Au2K2Cs, (100)-oriented film, ~10 Å thick, indexed on the ordered crystal's axes by DFT-PBEsol → work function 2.1 eV
orthorhombic NiPt3AgFe5 (Pmm2, no. 25) by DFT-HSE06 → net magnetic moment 1.8 μB per atom
cubic HgMg3Te4 (P-43m, no. 215), In-on-Hg substitution, sublattice concentration 1/4 by AM05 (remark: doubtful: it includes the strain energy of another functional's geometry) → substitution energy 0.4 eV
orthorhombic AuNi2ZrHf (Cmmm, no. 65) by SCAN+rVV10 (remark: doubtful: it includes the strain energy of another functional's geometry) → formation energy -0.7 eV per atom
trigonal In3Pt2RhLa3 (P31m, no. 157) by DFT-PBEsol → density of states within about 0.4 eV of the Fermi level 0.705 states/eV per atom
HgTeSe2 (C2/m) by DFT (LDA) (remark: doubtful: it relaxed to a cell whose proportions differ from the given one's by over 8%; without LO-TO splitting) → highest zone-center phonon frequency 207 cm⁻¹
CaCu2GeSe4 (I-42m), (100) surface, 6.1 Å film by HSE12s → ionization potential 5.6 eV
rhombohedral NiPd3Sb8(0001) surface (R-3, no. 148), 11.1 Å thick layer by OFR2 → density of states within about 0.2 eV of the Fermi level 0.430 states/eV per atom
hexagonal La5Sb3Br (P63/mcm, no. 193), neutral vacant La site (8-fold site), 36-atom supercell, elemental reference states by DFT-PBEsol → formation energy 1.8 eV
rhombohedral Y8C3NS4 (R-3m, no. 166) by AM05 → density of states within about 0.4 eV of the Fermi level 0.150 states/eV per atom
AlTa2, (101)-oriented film, ~10 Å thick, outermost Al replaced by Ga by DFT-HSE06 → density of states within about 0.2 eV of the Fermi level 0.589 states/eV per atom
tetragonal BiCuCaBaO5 (P4mm, no. 99), neutral Ca on the Ba site, 36-atom supercell, elemental reference states by PET-OMat-S (machine-learned potential) → formation energy 0.1 eV
orthorhombic WUB4 (Cmmm, no. 65) by DFT-HSE06 (remark: doubtful) → net magnetic moment 0.3 μB per atom
tetragonal NiHfSi2(1 0 0) surface (P4/nmm, no. 129), 11.0 Å thick layer by r²SCAN+rVV10 → surface energy 2.3 J/m²
monoclinic indium orthoniobate (P2/c, no. 13), Zr-on-In substitution, sublattice concentration 1/4 by DFT-HSE06 → calculated widest gap near the Fermi level 4.630 eV, calculated gap between filled and empty levels 0.000 eV
monoclinic PaCs2F7(0 0 1) surface (C2/c, no. 15), 3.5 Å thick layer by PET-MAD-S 1.6 (machine-learned potential) → surface energy 0.2 J/m²
monoclinic Cu2SrBa3As2O2 (Pm, no. 6) by DFT-r2SCAN → volume 24 Å³ per atom
Ca2RuPt3Si4 (P-4m2) by AM05 → density of states within about 0.4 eV of the Fermi level 0.382 states/eV per atom
La2RhSi3 (P6/mmm), neutral N interstitial, 24-atom cell by AM05 → density of states within about 0.4 eV of the Fermi level 0.445 states/eV per atom
tetragonal PbSnBeMgAs4 (I-4, no. 82) by PET-MAD-S 1.6 (machine-learned potential) → elastic constant C44 37.17 GPa, highest zone-centre vibration of the computed cell 474.1 cm⁻¹, energy of mixing from MgBeSn2As4 and MgBePb2As4 in the I-4 structure 10.18 meV/atom, Poisson's ratio (Hill average) 0.281, longitudinal speed of sound in a polycrystal 4.154 km/s, transverse speed of sound in a polycrystal 2.294 km/s
monoclinic titanium(II) chloride (C2/m, no. 12), nanosheet, 2-layer slab by rev-vdW-DF2 → electron affinity 4.5 eV
monoclinic AlAuS2(0 1 0) surface (P2/c, no. 13), 14.1 Å thick layer by DFT (LDA) (remark: doubtful: it includes the strain energy of another functional's geometry) → surface energy 0.8 J/m²
trigonal AlCuW(0001) surface (P3112, no. 151), 8.5 Å thick layer by DFT-r2SCAN → surface energy 1.8 J/m²
monoclinic La2Pd6BSn (C2/m, no. 12), neutral vacant Pd site, 30-atom supercell, elemental reference states by DFT-PBEsol → formation energy 1.6 eV
YNi2Cu4 (I4/mmm), (101) surface, 7.6 Å film by DFT-r2SCAN → work function 4.6 eV
NiCaPN, (100)-oriented film, ca. 7 Å thick, in the ordered crystal's own setting, outermost Ca sites occupied by Pb by DFT-HSE06 (remark: doubtful: this k-mesh is coarse for a metal) → work function 3.3 eV
Mn2GeI6 (P-31m) by DFT (LDA) (remark: not the ground state; doubtful) → hole mass (harmonic mean over directions) 0.651 m_e
D022 Ni3W(1 0 0) surface, 3.5 Å thick layer by mBEEF (remark: doubtful: it includes the strain energy of another functional's geometry) → surface energy 2.8 J/m²
antifluorite dipotassium polonide(1 1 1) surface, 4.8 Å thick layer by HSE12 → ionization potential 3.9 eV
trigonal InSb2Se3 (P-3m1, no. 164), neutral vacant Sb site (3-fold site), 48 atoms/cell by r²SCAN+D3(BJ) → mean outward shift of the defect site's first shell of neighbours -0.166 Å, largest shift of a host atom 0.179 Å
trigonal Zn3Hg2CdS6 (P3m1, no. 156), In-on-Zn substitution (site 1 of 3), sublattice concentration 1/12 by DFT-r2SCAN (remark: doubtful) → substitution energy 1.1 eV
Bi2In2GaSbSe9 (Cm) by mTASK → mean electron effective mass 0.31 electron masses